DFT results

When V2W3O12 (space group No. 60) is calculated with HLE17, the net moment is 0.24 μB per atom.